With LAK with a full core hole on r²SCAN geometries, we obtain for an O atom (of a hydroxyl; neighbours Ga at 1.88 Å (which has 4 O), Zn at 2.09 Å (5 O), Zn at 2.25 Å (5 O); H at 0.974 Å; 0.97 Å from the defect) at interstitial H (charge +1; as a hydroxyl; nearest metals Ga at 2.4 Å, Zn at 2.5 Å, Zn at 2.7 Å, Zn at 2.8 Å and Ga at 3.0 Å) in amorphous InGaZnO4 (a-InGaZnO4) (1 eV line broadening, absolute energy scale set by the measured peak of ZnO) (remark: not checked against measurements; a learned potential made the glass) an O K-edge σ_abs at peak 1 of 2 of 1.86 Mb and an absolute height of the 2nd of 2 peaks in the oxygen K-edge absorption spectrum of 0.66 Mb. Calculations on decomposition of adsorbed CH3C(C)C(CH)CH3 to adsorbed CH3C(C)CCH3 and adsorbed CH on the Ru(0001) surface with harmonic transition-state theory on rev-vdW-DF2 (remark: this method missed its lab check on barriers) yield a log10 of the forward rate coefficient in s⁻¹ at 200 °C of 4.9, a log10 of the forward rate coefficient in s⁻¹ at 300 °C of 6.4, a log10 of the forward rate coefficient in s⁻¹ at 400 °C of 7.4 and a base-10 logarithm of the per-site reverse rate constant in s⁻¹ at 300 °C and unit coverages of 5.8. Calculations on the gas-phase dissociative ionization e⁻ + SnCl2(NMe2) → SnCl(NMe2)⁺ + Cl + 2 e⁻ with r²SCAN-D4//ωB97X-D3(BJ) (remark: not checked against measurements; a structure keeps a stray imaginary mode) yield a 0 K thermochemical limit for the reaction of 10.17 eV. Calculations on the gas-phase dissociation MoCl5(SMe2)⁺ → MoCl4(SMe2) + Cl⁺ with ωB97M-V//ωB97X-D3(BJ) (remark: not checked against measurements; far from the other functionals; a ground state's spin is unsure) yield a reaction energy for dissociation at 0 K of 5.70 eV. With r²SCAN with semicore states, we obtain for an O atom (bonded to 2 Ga and 1 Zn at 1.83 to 1.94 Å) in amorphous 1:3:2 indium-gallium-zinc oxide (quenched, defect-free, sample ID 1) (remark: such values missed their lab check; a learned potential made the glass) an electric quadrupole coupling constant C_Q of the O-17 nucleus of 5.43 MHz. With rev-vdW-DF2, we obtain for SiHI2(ads) → SiI2(ads) + H(ads) on Si-terminated TaSi2(10-12) a Si-H bond length in the transition state (breaking bond) of 2.07 angstrom, an abs(ν_imag) at the TS, rigid slab of 473 cm-1, a q_Bader(ads) at the TS of -0.53 e and a ZPE difference between transition state and initial state of -0.08 eV. Calculations on the post-reactive complex for TaBr5 + Zn(C2H5)2 → Ta(C2H5)Br4 + Zn(C2H5)Br (ligand exchange, gas phase) (S = 0) with PW6B95-D3(BJ)//ωB97X-D3(BJ) (remark: not checked against measurements) yield an enthalpy relative to the separated reactants at 298 K of -123.1 kJ/mol. With r²SCAN+rVV10, we obtain for an isolated Zr atom on unsupported graphene with a carbon divacancy (at the relaxed adatom position) a Zr Bader charge of 1.94 e, a Hirshfeld moment on Zr of 0.00 Bohr magnetons, a M_tot of 0 Bohr magnetons and a r_min(Zr–C) of 2.16 angstrom.